First-principles data

Compound	Symmetry	Theory	Average Se-site bond length (3 nearest neighbors) [Å]
Hf3SnSe8	P2	r2SCAN	2.677
InBiSe4	P2/c, #13	r2SCAN	2.759